{"formula": "cubic Ra3Sr", "sg": "Pm-3m, No. 221", "xc": "GGA-PBEsol", "logarithmic average phonon frequency ω_log [meV]": 3.8, "λ × mean-squared phonon energy [meV²]": 8}
{"formula": "tetragonal Cu2Sb", "sg": "P4/nmm, No. 129", "xc": "GGA-PBEsol", "logarithmic average phonon frequency ω_log [meV]": 11.7, "λ × mean-squared phonon energy [meV²]": 61}
{"formula": "tetragonal SrCuSn2Ge", "sg": "I4mm, No. 107", "xc": "GGA-PBEsol", "logarithmic average phonon frequency ω_log [meV]": 9.9, "λ × mean-squared phonon energy [meV²]": 54}
{"formula": "hexagonal Ba5Tl2In3Sn", "sg": "P-6m2, No. 187", "xc": "GGA-PBEsol", "logarithmic average phonon frequency ω_log [meV]": 6.9, "intrinsic London penetration depth [nm]": 122, "intrinsic coherence length ξ_0 [nm]": 837, "λ × mean-squared phonon energy [meV²]": 34}
{"formula": "hexagonal SrHg3", "sg": "P63/mmc, No. 194", "xc": "GGA-PBEsol", "logarithmic average phonon frequency ω_log [meV]": 3.1, "intrinsic London penetration depth [nm]": 54, "intrinsic coherence length ξ_0 [nm]": 193, "relative width of the superconducting gap distribution on the Fermi surface [%]": 31, "λ × mean-squared phonon energy [meV²]": 31}
{"formula": "PdH", "sg": "P3m1", "xc": "GGA-PBEsol", "logarithmic average phonon frequency ω_log [meV]": 27.1, "intrinsic London penetration depth [nm]": 38, "intrinsic coherence length ξ_0 [nm]": 392, "relative width of the superconducting gap distribution on the Fermi surface [%]": 76, "λ × mean-squared phonon energy [meV²]": 1533}
{"formula": "L12 Pt3Zn", "sg": "Pm-3m", "xc": "r²SCAN", "logarithmic average phonon frequency ω_log [meV]": 11.2, "intrinsic London penetration depth calculated with r²SCAN [nm]": 37, "r2SCAN superconducting coherence length in the clean limit [nm]": 326, "superconducting gap variation over the Fermi surface (r2SCAN) [%]": 77, "λ⟨ω²⟩ (r2SCAN) [meV²]": 91}
{"formula": "rhombohedral AcThBiSb", "sg": "R3m, No. 160", "xc": "GGA-PBEsol", "logarithmic average phonon frequency ω_log [meV]": 9.6, "λ × mean-squared phonon energy [meV²]": 31}
{"formula": "cubic NaB6", "sg": "Pm-3m, No. 221", "xc": "GGA-PBEsol", "logarithmic average phonon frequency ω_log [meV]": 68.5, "λ × mean-squared phonon energy [meV²]": 1607}
{"formula": "hexagonal Ca2TaWN4", "sg": "P-6m2, No. 187", "xc": "GGA-PBEsol", "logarithmic average phonon frequency ω_log [meV]": 27.7, "intrinsic London penetration depth [nm]": 93, "intrinsic coherence length ξ_0 [nm]": 36, "relative width of the superconducting gap distribution on the Fermi surface [%]": 96, "λ × mean-squared phonon energy [meV²]": 1033}
{"formula": "Heusler ScAu2Al", "xc": "GGA-PBEsol", "logarithmic average phonon frequency ω_log [meV]": 4.9, "intrinsic London penetration depth [nm]": 48, "intrinsic coherence length ξ_0 [nm]": 87, "relative width of the superconducting gap distribution on the Fermi surface [%]": 47, "λ × mean-squared phonon energy [meV²]": 118}
{"formula": "hexagonal La3PdPt2Sn3", "sg": "P-62m, No. 189", "xc": "GGA-PBEsol", "logarithmic average phonon frequency ω_log [meV]": 10.3, "λ × mean-squared phonon energy [meV²]": 32}
{"formula": "orthorhombic Ba2AgGa", "sg": "Amm2, No. 38", "xc": "GGA-PBEsol", "logarithmic average phonon frequency ω_log [meV]": 6.4, "intrinsic London penetration depth [nm]": 102, "intrinsic coherence length ξ_0 [nm]": 142, "relative width of the superconducting gap distribution on the Fermi surface [%]": 94, "λ × mean-squared phonon energy [meV²]": 44}
{"formula": "tetragonal ZrAl2Si", "sg": "I4/mmm, No. 139", "xc": "GGA-PBEsol", "logarithmic average phonon frequency ω_log [meV]": 18.9, "intrinsic London penetration depth [nm]": 51, "intrinsic coherence length ξ_0 [nm]": 193, "relative width of the superconducting gap distribution on the Fermi surface [%]": 86, "λ × mean-squared phonon energy [meV²]": 326}
{"formula": "trigonal BiPdTe", "sg": "P-3m1, No. 164", "xc": "GGA-PBEsol", "logarithmic average phonon frequency ω_log [meV]": 7.2, "intrinsic London penetration depth [nm]": 45, "intrinsic coherence length ξ_0 [nm]": 590, "relative width of the superconducting gap distribution on the Fermi surface [%]": 63, "λ × mean-squared phonon energy [meV²]": 60}
{"formula": "tetragonal Sc2Tc", "sg": "I4/mmm, No. 139", "xc": "GGA-PBEsol", "logarithmic average phonon frequency ω_log [meV]": 12.6, "intrinsic London penetration depth [nm]": 61, "intrinsic coherence length ξ_0 [nm]": 50, "relative width of the superconducting gap distribution on the Fermi surface [%]": 57, "λ × mean-squared phonon energy [meV²]": 214}
{"formula": "tetragonal Os2Pd2Be3", "sg": "I4/mmm, No. 139", "xc": "GGA-PBEsol", "logarithmic average phonon frequency ω_log [meV]": 22.5, "λ × mean-squared phonon energy [meV²]": 265}
{"formula": "tetragonal Zr2MoPd", "sg": "P4/mmm, No. 123", "xc": "GGA-PBEsol", "logarithmic average phonon frequency ω_log [meV]": 15.5, "intrinsic London penetration depth [nm]": 55, "intrinsic coherence length ξ_0 [nm]": 963, "λ × mean-squared phonon energy [meV²]": 141}
{"formula": "rhombohedral CaC6", "sg": "R-3m, No. 166", "xc": "GGA-PBEsol", "logarithmic average phonon frequency ω_log [meV]": 29.4, "intrinsic London penetration depth [nm]": 44, "intrinsic coherence length ξ_0 [nm]": 59, "relative width of the superconducting gap distribution on the Fermi surface [%]": 64, "λ × mean-squared phonon energy [meV²]": 4109, "J_d (clean limit) [MA/cm²]": 87}
{"formula": "tetragonal Nb3Be2", "sg": "P4/mbm, No. 127", "xc": "GGA-PBEsol", "logarithmic average phonon frequency ω_log [meV]": 19.0, "intrinsic London penetration depth [nm]": 59, "intrinsic coherence length ξ_0 [nm]": 47, "relative width of the superconducting gap distribution on the Fermi surface [%]": 41, "λ × mean-squared phonon energy [meV²]": 530}
{"formula": "L21 Au2ZrIn", "xc": "GGA-PBEsol", "logarithmic average phonon frequency ω_log [meV]": 7.1, "intrinsic London penetration depth [nm]": 46, "intrinsic coherence length ξ_0 [nm]": 1358, "λ × mean-squared phonon energy [meV²]": 49}
{"formula": "CaF2-type PtAl2", "xc": "GGA-PBEsol", "logarithmic average phonon frequency ω_log [meV]": 15.8, "intrinsic London penetration depth [nm]": 29, "intrinsic coherence length ξ_0 [nm]": 3638, "λ × mean-squared phonon energy [meV²]": 233}